manganese at the Σ17 (530)[001] symmetric tilt boundary of bcc Mo, most open Mo substitutional site, solute coverage 1/0.87 nm⁻² by r²SCAN (remark: this method missed its lab check) => segregation energy ΔE_seg from a bulk Mo substitutional site (negative if bound) -0.06 eV
N-precovered Ru(0001) (3.9 N per nm²) with adsorbed CH₃CC, 1.02 nm² surface supercell by r²SCAN+rVV10//rev-vdW-DF2 (remark: the same calculation in rev-vdW-DF2 missed its lab check on clean surfaces; the search may have missed a lower arrangement of the layer) => ΔEf [CH₄(g)/H₂(g) reference] 3.14 eV, change in adsorption energy relative to the clean surface (positive = weaker binding) 0.69 eV
the reaction AlCl* → Al* + Cl* on W(110) by optB88-vdW//rev-vdW-DF2 (remark: the same calculation in rev-vdW-DF2 missed its lab check; DFT didn't follow the whole path) => ETS − EIS, with the adsorbed reactant as initial state 0.47 eV, transition-state energy relative to the gas-phase reactant -2.28 eV
amorphous InGaZnO4, Zn atom (neighbours O at 1.89, 1.94 and 2.08 Å; H at 1.66 Å; nearest metal Zn at 2.98 Å; 1.66 Å from the defect) at an O vacancy holding one H (charge -1; as H on metal; the missing O was bonded to 1 In and 3 Zn; nearest metals Zn at 1.7 Å, Zn at 1.9 Å, Zn at 2.6 Å, In at 3.1 Å and Ga at 3.3 Å) by r²SCAN (remark: not checked against measurements; a learned potential made the glass; metals trap two of the electrons, and in HSE06 such forms are almost never as stable as charge +1; without the cell's charged background, about 0.2 eV higher per unit of positive charge; with the core hole its sign may differ) => initial-state Zn 1s core-level shift (CLS) from the mean Zn binding energy in the defect-free film 0.30 eV, initial-state Zn 1s core-level shift (CLS) from the same atom's binding energy in the pristine structure 0.73 eV